Computed values

Hf4TaNb3N4 (I4mm) was studied in r²SCAN+SOC, where its formation energy per atom equals -1.23 eV/atom.